Calculated properties

- cubic Na$_4$AgCu$_3$F$_{12}$ (#204): r2SCAN+U net spin moment 0.10 Bohr magnetons per atom
- hexagonal MgMn$_3$Ru$_3$P$_4$ (#187): DFT-r2SCAN net spin moment 0.00 Bohr magnetons per atom
- CdUBr6 (C2/m): r2SCAN+rVV10 net spin moment 0.25 Bohr magnetons per atom
- tetragonal Rb$_2$AgF$_5$ (#123): DFT-r2SCAN net spin moment 0.00 Bohr magnetons per atom
- cubic CuNiCo$_4$Se$_8$ (#216): DFT-r2SCAN net spin moment 0.00 Bohr magnetons per atom
- TaCo2Rh (P4/mmm): DFT-r2SCAN net spin moment 0.45 Bohr magnetons per atom
- hexagonal CeAuIn (#189): DFT-r2SCAN net spin moment 0.39 Bohr magnetons per atom
- tetragonal LiCe$_2$CuO$_2$Se$_2$ (#115): DFT-r2SCAN net spin moment 0.00 Bohr magnetons per atom
- monoclinic Hf$_2$CrSi$_2$ (#12): DFT-r2SCAN net spin moment 0.00 Bohr magnetons per atom
- vacancy-ordered double perovskite Cs$_2$RuBr$_6$: r2SCAN+rVV10 net spin moment 0.00 Bohr magnetons per atom
- K3MgNp2O9 (P3m1): r2SCAN+U net spin moment 0.00 Bohr magnetons per atom
- orthorhombic RbLiPuTe$_3$ (#63): r2SCAN+rVV10 net spin moment 0.00 Bohr magnetons per atom
- tetragonal Ta$_2$FeNi$_9$ (#123): DFT-r2SCAN net spin moment 0.39 Bohr magnetons per atom
- monoclinic Rb$_2$YUSe$_4$ (#10): r2SCAN+rVV10 net spin moment 0.38 Bohr magnetons per atom
- BiMnPa2O8 (I-4): DFT-r2SCAN net spin moment 0.33 Bohr magnetons per atom
- ZrCoGe (P4/nmm): DFT-r2SCAN net spin moment 0.29 Bohr magnetons per atom
- tetragonal K$_2$OsBr$_6$ (#139): r2SCAN+rVV10 net spin moment 0.00 Bohr magnetons per atom
- orthorhombic KY$_2$MnO$_5$ (#71): r2SCAN+U net spin moment 0.00 Bohr magnetons per atom
- monoclinic Rb$_3$TlNp$_2$Te$_6$ (#12): r2SCAN+rVV10 net spin moment 0.51 Bohr magnetons per atom
- tetragonal UCu$_4$Al$_8$ (#139): DFT-r2SCAN net spin moment 0.00 Bohr magnetons per atom
- tetragonal CoPt$_9$Al$_2$ (#123): DFT-r2SCAN net spin moment 0.28 Bohr magnetons per atom
- orthorhombic La$_3$Co$_4$Si$_4$ (#71): DFT-r2SCAN net spin moment 0.00 Bohr magnetons per atom
- Sc6In3Al (P21/m): DFT-r2SCAN net spin moment 0.00 Bohr magnetons per atom
- MgCo2Mn2O8 (Imm2): r2SCAN+U net spin moment 0.00 Bohr magnetons per atom